Task: estimate the r2SCAN molecular dynamics result for the recoil ejection of GaCl from the surface of initially bare GaAs(110), then modified (added Cl: 3.0 per nm²) (kick along the outward normal to the group GaCl as a whole with ligands that it shared with its neighbours, which has 3 Ga-As and 1 Cl-Ga bonds to the surface and whose Ga lies 1.91 Å below the highest atom, 1.35 nm² cell at 0 K, one trajectory after a recoil of 5.882 eV).
Answer: surface-normal KE of GaCl at 232.96 fs 0.30 eV